Calculated properties

Formula & Space group & Method & Result \\
\hline
Sc5PS4 & Immm & r2SCAN+rVV10, for its lowest face & surface energy 0.87 J/m²; work function 2.90 eV \\
Ti$_{2}$SiN & P6$_{3}$/mmc & r2SCAN, for its lowest face & surface energy 1.63 J/m²; work function 3.60 eV \\
BaMg$_{2}$Ge$_{2}$ & I4/mmm & r2SCAN+rVV10, for its lowest face & surface energy 0.72 J/m²; work function 3.38 eV \\
YFeSi & P4/nmm & r2SCAN+rVV10, for its lowest face & surface energy 0.99 J/m²; work function 2.95 eV \\
MgHf4N5 & I4/m & r2SCAN, for its lowest face & surface energy 1.66 J/m²; work function 1.94 eV \\
Ti$_{2}$PtN & Cmcm & r2SCAN, for its lowest face & surface energy 1.80 J/m²; work function 4.05 eV \\
La$_{4}$Bi$_{2}$O & P4/nmm & r2SCAN+rVV10, for its lowest face & surface energy 0.62 J/m²; work function 2.23 eV \\
TaNbTe4 & P1 & r2SCAN+rVV10, for its lowest face & surface energy 0.23 J/m²; work function 4.98 eV \\
orthorhombic potassium sulfate & - & r2SCAN, for its lowest face & surface energy 0.29 J/m²; ionisation energy of the face 5.37 eV \\
In$_{9}$SnTe$_{6}$ & I4/m & r2SCAN+rVV10, for its lowest face & surface energy 0.35 J/m²; work function 4.43 eV \\
Ti$_{5}$CN$_{4}$ & R$\bar{3}$m & r2SCAN, for its lowest face & surface energy 1.56 J/m²; work function 2.99 eV \\
Pb$_{6}$IrO$_{12}$ & R$\bar{3}$ & r2SCAN, for its lowest face & surface energy 0.32 J/m²; work function 4.65 eV \\
Sc$_{2}$In$_{4}$O$_{9}$ & P$\bar{3}$c1 & r2SCAN, for its lowest face & surface energy 1.31 J/m²; ionisation energy of the face 6.01 eV \\
ZrTa$_{3}$N$_{6}$ & P2$_{1}$/m & r2SCAN, for its lowest face & surface energy 1.71 J/m²; work function 4.17 eV \\
SnSb$_{3}$ & R$\bar{3}$m & r2SCAN+rVV10, for its lowest face & surface energy 0.37 J/m²; work function 4.73 eV \\
Ca2Rh3Sb & R-3m & r2SCAN, for its lowest face & surface energy 1.21 J/m²; work function 3.03 eV \\
La2Ni3 & Cmce & r2SCAN+rVV10, for its lowest face & surface energy 1.01 J/m²; work function 2.71 eV \\
Gd$_{3}$MgRu$_{2}$ & P4/mmm & r2SCAN, for its lowest face & surface energy 0.68 J/m²; work function 3.07 eV \\
Ti$_{2}$NbBi & P4/mmm & r2SCAN, for its lowest face & surface energy 1.01 J/m²; work function 4.72 eV \\
Ti$_{2}$SnN & P6$_{3}$/mmc & r2SCAN, for its lowest face & surface energy 1.22 J/m²; work function 3.61 eV \\
YNbGe & P4/nmm & r2SCAN+rVV10, for its lowest face & surface energy 1.14 J/m²; work function 2.45 eV \\
Hf3B4 & Immm & r2SCAN+rVV10, for its lowest face & surface energy 2.37 J/m²; work function 3.99 eV \\